According to ωB97M(2)//PBE0-D3(BJ), gaseous NbCl2 has a quartet-to-broken-symmetry-doublet energy difference of 59.5 kJ mol⁻¹.

According to ωB97M-V//PBE0-D3(BJ), gaseous IrHF5 has a quartet-to-broken-symmetry-doublet energy difference of 52.6 kJ mol⁻¹.

According to ωB97M-V//PBE0-D3(BJ), gaseous Ti(NMe2) has a quartet-to-broken-symmetry-doublet energy difference of 11.9 kJ mol⁻¹.

At the ωB97M-V//PBE0-D3(BJ) level, gaseous IrF2 shows a quartet-to-broken-symmetry-doublet energy difference of 38.2 kJ mol⁻¹.

At the ωB97M-V//PBE0-D3(BJ) level, gaseous WOI shows an energy of the broken-symmetry doublet relative to the quartet of 48.2 kJ/mol.

At the ωB97M-V//PBE0-D3(BJ) level, gaseous CoCl2(NH3) shows a quartet-to-broken-symmetry-doublet energy difference of 75.8 kJ mol⁻¹.

At the r2SCAN-D4//PBE0-D3(BJ) level, gaseous VBr2 shows a quartet-to-broken-symmetry-doublet energy difference of 78.8 kJ mol⁻¹.

At the PBE0-D3(BJ) level, gaseous CrF3 shows a quartet-to-broken-symmetry-doublet energy difference of 76.3 kJ mol⁻¹.